First-principles data

compound; space group; method; remark; DOS within ~0.2 eV of EF [states/eV per atom]
LaTe; No. 194; DFT (LDA); doubtful; 0.682